{"formula": "Mg3Ga", "sg": "Pm-3m", "case": "(311) surface, 11.7 Å film", "xc": "HSE06", "average DOS within approximately ±0.2 eV of the Fermi level [states/eV per atom]": 0.345}
{"formula": "K2SnHfSe4", "sg": "P2/m", "case": "Ga(Sn) defect, 1 in 4", "xc": "BEEF-vdW", "remark": "doubtful: it includes the strain energy of another functional's geometry", "substitution energy [eV]": 0.37}